Calculations on the reaction Ru(cyclo[CCHCHCHCH])(Cp)* → Ru(Cp)* + cyclo[CCHCHCHCH]* on Ru(10-11) with optB88-vdW//rev-vdW-DF2 (remark: the same calculation in rev-vdW-DF2 missed its lab check) yield an Ea from the adsorbed reactant of 0.65 eV.
Calculations on *CH3CHC → *CH2CHC + *H over Mo(321) with optB88-vdW//rev-vdW-DF2 (remark: the same calculation in rev-vdW-DF2 missed its lab check) yield an Ea from the adsorbed reactant of 0.21 eV.